First-principles data

When Al5AsGaN2P3 (No. 8) is calculated with DFT-PBEsol, the energy relative to the composition-weighted average of Ga6N2P3As and Al6N2P3As in their Cm forms is 16.91 meV atom⁻¹.